compound & system & theory & remark & result \\
\hline
Zn(C2H5)(dmap) adsorbed on Ni(111) & dmap: 1-dimethylamino-2-propoxide & r2SCAN+rVV10//rev-vdW-DF2 & the same calculation in rev-vdW-DF2 missed its lab check & adsorption energy E$_{ads}$ (negative = bound) -2.83 eV; ΔE$_{f}$ (vs. Zn(s), CH$_{4}$(g), H$_{2}$O(g), NH$_{3}$(g), H$_{2}$(g)) 4.39 eV \\
anion-substituted WZ ZnO ([Se] = 2.08% of anions) & unstrained single-domain Zn$_{48}$O$_{47}$Se supercell & r2SCAN+rVV10 & not checked against measurements & elastic tensor component C$_{11}$ 207 GPa; elastic tensor component C$_{12}$ 130 GPa; elastic tensor component C$_{13}$ 115 GPa; elastic tensor component C$_{33}$ 219 GPa; elastic tensor component C$_{44}$ 36 GPa \\
SiMeCl3 adsorbed on α-cristobalite SiO2(101) with 4.9 single silanols per nm² & adsorbed as the whole molecule, 0.61 per square nanometre & ωB97M-V//r2SCAN+rVV10 & the same calculation in r2SCAN+rVV10 missed its lab check & adsorption energy (negative if bound) -0.51 eV \\
free-standing (100) slab of polar orthorhombic (Pca21) ZrO$_{2}$ with 6 cation layers & polar axis along c, under +1.5% biaxial strain, clean surfaces & r2SCAN+rVV10 & not checked against measurements & σ$_{11}$ for bulk material strained to match the film (axis 1 along the 5.14 Å in-plane cell edge, tension positive) 6.29 GPa; bulk stress σ$_{yy}$ at the same strain (y in-plane and perpendicular to the 5.14 Å cell edge, tension positive) 6.48 GPa; magnitude of σ$_{xy}$ in the identically strained bulk (x along the 5.14 Å cell edge, y in-plane) 0.01 GPa \\